Computed values

| Crystal | Space group | System | Theory | Remark | Result |
|---|---|---|---|---|---|
| adsorbate-free monoclinic HfO2(001) surface | - | ordered monolayer of the phosphonic acid C11H25O3P (R-PO(OH)2 → RPO3H* + H*, R = undecyl, H* on a surface anion) | rev-vdW-DF2 | this kind of calculation missed its lab check; at one density or more, includes a rearrangement of the surface; at one density or more, protons moved, so the layer isn't quite the equation's product | grafting density that minimizes the energy per molecule (candidates 2.53 and 3.79) 2.53 molecules/nm² |
| TaN | Fm-3m | randomly placed Ta vacancies, 12.0 per 100 lattice sites, or 24% of the Ta sites | LDA on PBEsol geometries | the perfect host distorts too | N(EF) 0.20 states/(eV atom) |
| SiH3Cl* dissociation to SiH2Cl* + H* at the (111) surface of molybdenum | - | - | rev-vdW-DF2 | not checked against measurements | ΔrE for separately adsorbed species -1.52 eV |
| the reaction (Cp)* → cyclo[CCHCHCHCH]* + H* on Si-terminated C49-TiSi2(021) (axes a < c < b) | - | - | rev-vdW-DF2 | not checked against measurements | ΔrE for separately adsorbed species -0.24 eV |
| B4 OZn | - | Cu substitutional on Zn, charge 0, spin 1/2, about Cs symmetry, nucleus: Zn with 4 O at 1.97 Å, 3.23 Å from the atom with the most spin | HSE06 | its structure isn't quite that of the measured centre | ⁶⁷Zn quadrupolar coupling constant CQ 1.16 MHz; quadrupolar asymmetry parameter ηQ 0.13; atomic spin population (Voronoi partitioning) 0.002 electrons; p-projected spin magnetization within the atom's PAW sphere 0.001 electrons; d-orbital spin population in the atom's PAW sphere 0.001 electrons |
| asymmetric 104° (2 -3 5)/(-1 0 -1) bicrystal boundary in NiSi (MnP prototype) | - | - | RPBE | not checked against measurements; may depend on the cell's size | grain boundary formation energy 0.83 J/m2 |
| a-Si3N4 with 4.3 NH2/nm² and 4.3 NH/nm² | - | reaction Ru(tmm)(CO)3 → Ru(tmm)(CO)2* + CO (Ru(tmm)(CO)3 = tricarbonyl(trimethylenemethane)ruthenium) at a full inhibitor layer of HCOOH (bound by HCOOH + NH2* → CHO2* + NH3; 4.3 per nm²), 1.16 nm² periodic slab, gas held at 10 Pa | transition-state theory on r2SCAN+rVV10 | not checked against measurements; an unconfirmed saddle; its edge-sharing tetrahedra may be unusually reactive; one patch of a glass that a learned potential made; the slab has a lower form; with estimated vibrations | Ea(from adsorbed state, 250 °C) in the Arrhenius rate law 1.76 eV; log10 of the frequency factor for reaction of the adsorbed molecule in s⁻¹ at 250 °C 13.5; log10 of the surface reaction rate constant relative to the adsorbed state, k in s⁻¹, T = 250 °C -3.5; log10 of the backward rate constant (s⁻¹) at 250 °C 6.8; log10 of the reaction probability at 250 °C -16.1 |
| the gas-phase dissociation AlF2Br⁻ → AlFBr⁻ + F | - | - | ωB97M-V//ωB97X-D3(BJ) | not checked against measurements | dissociation energy at 0 K 5.28 eV |
| a-InGaZnO (In:Ga:Zn = 3:1:2) | - | O atom (neighbours Ga at 1.86 Å (which has 4 O), Zn at 2.00 Å (4 O), In at 2.23 Å (5 O); H at 2.20 Å; 2.2 Å from the defect) at interstitial H (charge 0; as H on metal; nearest metals Zn at 1.7 Å, Zn at 1.9 Å, In at 2.7 Å, Ga at 3.1 Å and In at 3.3 Å) | r2SCAN | a learned potential made the glass; the structure isn't a minimum in HSE06; this form is never the stable one in HSE06 | Ns↑ − Ns↓ in the atom's PAW sphere 0.009 electrons; p-projected spin density integrated over the atomic PAW sphere 0.171 electrons |
| aqueous cleavage of the Si-O bond of SiF3-OH by OH⁻ | - | microsolvated by 3 extra waters, 1 mol/L etchant, associative route | r2SCAN-D4/SMD//B3LYP-D4 | this method missed its lab check | relative Gibbs energy of the pre-reactive complex (25 °C, separated reactants as zero) -47.6 kJ/mol; ΔG(separated reactants → TS1) for Si-O formation with 2 H transfers at 25 °C -10.7 kJ/mol; free energy of intermediate 1 (adduct) at 25 °C with respect to the separated reactants -72.8 kJ/mol; relative free energy of TS2 at 25 °C (Si-O bond formation, separated reactants taken as zero) -34.9 kJ/mol; G(INT2, adduct) − G(separated reactants) at 25 °C -38.6 kJ/mol; TS3 Gibbs energy vs. free reactants (2 H transfers, 25 °C) -17.7 kJ/mol |
| fluorine substituting for oxygen in amorphous InGaZnO4 generated with a cooling rate of 270 K/ps | - | O site originally coordinated by three Zn at 1.89, 1.95 and 2.10 Å and one In at 2.17 Å | HISS | a learned potential made the glass; not checked against measurements; one site in one model; includes a lasting rearrangement of the glass | (+/−) thermodynamic transition level below the conduction band edge 0.16 eV |
| interstitial hydrogen in amorphous indium gallium zinc oxide (In:Ga:Zn = 4:1:1) | - | 174-atom cell, configuration 7 | HSE06 (relaxed in HSE06) | a learned potential made the glass; not checked against measurements; the RPA puts such levels lower in energy; corrected for the glass's own relaxation | conduction band minimum minus the (+1/-1) transition level from the lowest formation energy over sites in each charge state (only the hydride included for -1) -0.88 eV; E_CBM − ε(+1/-1), each charge state in its own ground-state site -0.76 eV |
| hydroxylated monoclinic ZrO2(-111) surface bearing 4.5 bridging OH/nm², after 4.5 OH/nm² were substituted by Br | - | removal of one surface atom as ZrBr4(g), lateral cell area of 1.33 nm² | rev-vdW-DF2//r2SCAN+rVV10 | not checked against measurements; an upper bound | E_removal (easiest site found, any ligands from the surface) 6.68 eV |
| 0.25 ML O(fcc)/Ir(111)-(2×2) | - | C atom (bonded to 2 F and C, and to O of the surface) of intact adsorbed hexafluorobutadiene, coverage = 0.98/nm2 | r2SCAN+rVV10 | at best metastable, as a reacted form is lower; a bond of the surface opens | d_min(C–F) 1.34 Å; longest C–F bond length 1.47 Å; interatomic distance between bonded C atoms 1.53 Å; interatomic distance of the C-O bond (adsorbate to substrate) 1.29 Å; height above the topmost non-hydrogen atom of the adsorbate-free surface 1.4 Å |
| gaseous Ta(O)Me3 | - | - | PBE0-D3(BJ) | - | μ 3.15 D; HOMO energy, E_HOMO -8.15 eV; computed E_LUMO − E_HOMO 6.88 eV; ZPVE 278.9 kJ/mol; standard molar entropy at 298 K 405 J/(mol K); strongest IR band position (harmonic) 1023 cm-1 |
| interstitial hydrogen in amorphous indium gallium zinc oxide (In:Ga:Zn = 2:1:2) | - | mean of the samples | HSE06 (relaxed in HSE06) | a learned potential made the glass; the activation energy is too high, to judge by measurements | effective long-range hopping barrier with the deepest site as energy zero, charge +1 1.35 eV |
| a-InGaO (In:Ga = 2:1) | - | O atom (bonded to 4 In; 3.03 Å from the defect) at an O vacancy holding one H (charge +1; as H on metal; the missing O was bonded to 2 In and 1 Ga; nearest metals Ga at 1.9 Å, In at 2.0 Å, In at 2.1 Å, Ga at 3.4 Å and In at 3.6 Å) | HSE06 on r2SCAN geometries | such values missed their lab check; a learned potential made the glass | ¹⁷O quadrupole coupling constant (C_Q) 2.48 MHz |
| near-interface Ge dangling-bond defect (three Ge–Ge back bonds) in the nitrided GeO2/Ge(001) stack | - | 0.9 Å into the Ge from interface 1, total charge 0, reaction: Ge• + H2 → Ge-H + H | LC-ωPBE | one path at one site in one model; the released atom ends up bonded, not free; not checked against measurements | relative energy of the initial state (zero: separated neutral dangling bond and H2 gas molecule) 0.27 eV; ΔETS vs. DB⁰ + H2(g) 1.64 eV; asymptotic reaction energy (separated reactants to separated products) 1.23 eV |
| wurtzite ZnO with Be on 25% of the cation sites | - | stress-free, one quasi-random Zn36Be12O48 cell | r2SCAN+rVV10 | - | effective coordination number (ECN) of Zn 4.0; average bond distance of Zn to its bonded neighbors 1.958 Å; effective coordination number (ECN) of Be 3.9; average bond distance of Be to its bonded neighbors 1.686 Å; effective coordination number (ECN) of O 3.4; average bond distance of O to its bonded neighbors 1.843 Å |
| CH2C(O)CHCC_ads on cobalt (0001) | - | - | rev-vdW-DF2 | this method missed its lab check | E_form (ref. CH4(g), H2O(g), H2(g)) 6.04 eV |
| alpha-quartz O2Si | - | C substitutional on O, global-minimum configuration found for each charge state | HSE06 | not checked against measurements | relaxation volume ΔV_rel of the 0 charge state 12.8 Å3 |
| CSi | #216 | coherent twin boundary with (111) as the twin plane, rotation twin, 2% biaxial tensile strain in the plane | HSE06 on r2SCAN geometries | - | fault-induced potential step ΔV (electron potential energy), crossing towards the cation face 0.148 eV |
| loss of one F atom from adsorbed AlF2I to the Al/Co-terminated CoAl(110) surface, leaving AlFI* and F* | - | - | rev-vdW-DF2 | this method puts whole depositions too far uphill; a pose with a barely broken bond is lower; a bond is so stretched that an adsorbate may be little more than its pieces | ΔrE for separately adsorbed species -0.37 eV |
| rhombohedral AlLaO3 | - | interstitial Pt, chemical potentials referenced to the elemental phases | HSE06 | a lower state may be missing; a hybrid suits this metal reservoir poorly; not checked against measurements | formation energy for EF in the middle of the band gap 7.04 eV; lowest-formation-energy charge state at midgap 2 e; defect formation energy ΔHD,q (q = +2, EF = EV) 1.62 eV; defect formation energy ΔHD,q (q = 0, EF = EV) 8.78 eV |
| Ru self-diffusion in bulk Ru | - | - | PBEsol | the same calculation in r2SCAN missed its lab check | E_f(V_Ru) 3.11 eV; energy required to form a Ru self-interstitial 9.16 eV |
| Si(111) terminated with one H per outermost Si atom | - | etch step (*Si)SiH3 + HF(g) → *SiH + SiH3F(g) (HF breaking the last Si-Si back bond), lateral cell area of 1.15 nm² | ωB97M-V//r2SCAN+rVV10 with a CCSD(T) cluster correction | not checked against measurements | initial-state adsorption energy E_ads (negative values indicate binding) -0.11 eV; reaction energy from the separated reactants to the separated products -0.95 eV; ΔE from separated reactants to adsorbed products, prior to desorption -1.08 eV; desorption energy (E_des) of the gas-phase product 0.12 eV |
| amorphous Ga2O3 (a-Ga2O3) | - | O atom (bonded to 3 Ga; 3.98 Å from the defect) at an O vacancy holding one H (charge +1; as H on metal; the missing O was bonded to 3 Ga; nearest metals Ga at 1.7 Å, Ga at 2.0 Å, Ga at 2.0 Å, Ga at 2.9 Å and Ga at 3.1 Å) | r2SCAN | such values missed their lab check; a learned potential made the glass | ¹⁷O quadrupole coupling constant (C_Q) 7.42 MHz; ηQ 0.39 |
| gas-phase dissociative electron attachment e⁻ + In(OEt) → In⁻ + OEt | - | - | r2SCAN-D4//ωB97X-D3(BJ) | not checked against measurements; an atom's spin-orbit lowering may be too small; a structure keeps a stray imaginary mode | 0 K thermochemical threshold energy 2.81 eV |
| amorphous In-Ga-Zn oxide (In:Ga:Zn = 5:1:3) | - | O atom (bonded to 3 In and 1 Zn; 3.78 Å from the defect) at an O vacancy holding one H (charge +1; as H on metal; the missing O was bonded to 3 In and 1 Zn; nearest metals Zn at 1.6 Å, In at 2.1 Å, In at 2.6 Å, Zn at 3.0 Å and In at 3.0 Å) | r2SCAN | such values missed their lab check; a learned potential made the glass | ¹⁷O quadrupole coupling constant (C_Q) -1.33 MHz; ηQ 0.38 |
| initially clean InP(110) with 0.7 adsorbed HBr molecules per nm² | - | lateral cell area of 1.47 nm² | r2SCAN+rVV10 | from a provisional projection | baseline mean ICOHP per surviving In–P back bond, prior to modification, surface In that goes on to bond 1 added Br -4.89 eV; back-bond strength as mean ICOHP after modification, intact In–P bonds of surface In bonded to 1 added Br -4.30 eV |
| gas-phase dissociative ionization e⁻ + Ni(CO)3(py) → Ni(CO)2(py)⁺ + CO + 2 e⁻ | - | py: pyridine | PBE0-D3(BJ)//ωB97X-D3(BJ) | not checked against measurements; the double hybrid and the other functionals disagree | 0 K thermochemical threshold energy 7.36 eV |
| Y substitutional at the Te site of freestanding single-layer 2H-MoTe2 | - | - | rev-vdW-DF2 | a lower bound, as the guest's own compounds aren't counted; not checked against measurements | neutral-state formation energy at Mo-rich chemical potentials, with hexagonal close-packed yttrium as the Y source 0.78 eV; neutral-state formation energy at Te-rich chemical potentials, with hexagonal close-packed yttrium as the Y source 1.04 eV |